DFT results

1. Pt2SSe3, 2D sheet: GFN1-xTB (tight binding) calculated widest DOS gap near the Fermi level EF 1.039 eV, calculated E_gap (HOMO-LUMO) 1.039 eV
2. GaAlNSb in Cc, C substituting for N, 1 in 8: HSE06 calculated widest DOS gap near the Fermi level EF 0.923 eV, calculated E_gap (HOMO-LUMO) 0.000 eV
3. Cs2LiYI6 in Fm-3m, neutral Cs monovacancy, cell size N_atoms = 40: r²SCAN calculated widest DOS gap near the Fermi level EF 3.437 eV, calculated E_gap (HOMO-LUMO) 0.000 eV
4. InGa2AlAs4 in Pmm2: PBEsol+D3(BJ) calculated widest DOS gap near the Fermi level EF 0.324 eV, calculated E_gap (HOMO-LUMO) 0.324 eV